{"formula": "Be8SbTe7", "sg": "Fmm2", "case": "close pair", "xc": "r2SCAN meta-GGA", "shortest Sb–Sb distance [angstrom]": 3.308}
{"formula": "rhombohedral Si7Sb", "sg": "R3m", "case": "near pair", "xc": "r2SCAN meta-GGA", "shortest Sb–Sb distance [angstrom]": 2.787}